Simulation summary

We ran GGA-PBE on Ag (C2/m, No. 12) and found that its density of states N(E) averaged over approximately EF ± 0.2 eV is 0.273 states/eV per atom and its average vF is 13.93 10⁵ m/s.
When Fe2Co4InGe (R-3m) is calculated with GGA-PBEsol (remark: doubtful), the density of states N(E) averaged over approximately EF ± 0.2 eV is 0.405 states/eV per atom and the spin polarization near EF is -3.82 %.